A surface Ru atom (bonded to 6 Al and 4 Ru, and to Cl of the adsorbate; 0.1 Å above the adsorbate-free surface's top heavy atom) beside intact adsorbed SiH3Cl on bare RuAl(110) surface (adsorbed at an areal density of 1.00/nm²) was studied in PBEsol ΔSCF on r²SCAN+rVV10 geometries (remark: its lab check passed, but had no case like this; at best metastable, as a reacted form is lower), where its E_B(Ru 3d5/2) − E_B(substrate Ru 3d5/2) equals 0.07 eV.